First-principles data

Mg2Si2P3Sb (space group C2) by PBEsol -> hole mass (harmonic mean over directions) 0.287 m_e, shear modulus (Hill average) 27.09 GPa, Young's modulus (Hill average) 71.38 GPa, Poisson's ratio (Hill average) 0.318, longitudinal speed of sound in a polycrystal 5.879 km/s
Ge2 La1 Pt1 Sn1 (space group I4mm) by LDA -> density of states within about 0.2 eV of the Fermi level 0.281 states/eV per atom
MgAg2Sn (space group P4/mmm) by rSCAN -> volume 19.4 Å³/atom
As2 Be1 Ge2 P2 Zn1 (space group P1) by PBEsol -> longitudinal speed of sound in a polycrystal 5.690 km/s, transverse speed of sound in a polycrystal 3.365 km/s, elastic Debye temperature 411.4 K
BaBeSnO4 (space group Cm) by r2SCAN -> volume 16.0 Å³/atom
Nb2 V1 (space group Cmmm) by LDA -> density of states within about 0.2 eV of the Fermi level 1.673 states/eV per atom
S4 Se1 Sn1 (space group P2/m), at 2 GPa by rVV10 -> volume 21.6 Å³/atom
Rb2ZrCl6 (rubidium hexachlorozirconate) (space group R-3), +3.6% biaxial strain in the (11-20) plane by vdW-DF-cx (remark: doubtful) -> lowest optical phonon at the zone centre (negative if imaginary) 15.29 cm⁻¹
MgTiF6 (space group R-3) by PBEsol -> lattice constant a 5.442 Å, lattice constant c 13.35 Å, density 2.709 g/cm³, mean distance to the nearest neighbour 1.881 Å
Al1 As1 In1 P1 (space group R3m) by GFN1-xTB (tight binding) -> volume 23.7 Å³/atom
Al1 Ga1 N2 (space group Pmc2_1), -3% biaxial strain in the (001) plane, other dimensions held by PBEsol -> calculated band gap 3.27 eV
Y3Sc2In2N7 (space group I4/mmm) by r2SCAN -> volume 13.2 Å³/atom
C1 N1 Zr2 (space group Pnnm) by HSE06 -> density of states within about 0.2 eV of the Fermi level 0.218 states/eV per atom
Cd1 Pb2 Sn1 Te4 (space group R3m), +2% uniaxial strain along [0001], other dimensions held by PBEsol (remark: without LO-TO splitting) -> top optical phonon 126 cm-1
CaGaAlSe2S2 (space group P21) by PBEsol -> volume 24.0 Å³/atom
Ba6 Se5 Te3 Zr1 (space group Fmm2) by PBEsol -> static permittivity 14.9